Calculated properties

With r2SCAN meta-GGA, we obtain for Sr3AcMnFeTi2O12 (#141) a net magnetization of 0.00 μB per atom.

With r²SCAN+rVV10, we obtain for LaBO3 (R-3c) a net magnetization of 0.00 μB per atom.

Calculations on WFeAl2Si2 (#22) with r2SCAN meta-GGA yield a net magnetization of 0.00 μB per atom.

With HSE06 hybrid DFT, we obtain for Li3Ga5N6 (Cm) a net magnetization of 0.00 μB per atom.